DFT results

pristine GaAs(110) after an uptake of 1.5 Cl atoms nm⁻², recoil ejection of AsCl from the surface, T = 0 K, supercell area 1.35 nm², outward normal recoil of the whole AsCl species, with its As atom 1.99 Å deeper than the topmost atom and 3 As–Ga bonds to the surface
functional: r²SCAN molecular dynamics
remark: not checked against measurements; the threshold for a recoil of one of its atoms alone could be quite different
threshold recoil energy: 6.03 eV
ratio of the threshold recoil energy to the frozen-atom removal energy: 1.30

rutile-phase SnO2(110), bare, recoil ejection of Sn from the surface, T = 0 K, cell area A = 1.29 nm², outward recoil ⊥ surface, Sn bound to 5 substrate O atoms, height −1.59 Å relative to the topmost atom
functional: r²SCAN molecular dynamics
remark: not checked against measurements
threshold recoil energy: 15.4 eV
ratio of the threshold recoil energy to the frozen-atom removal energy: 1.04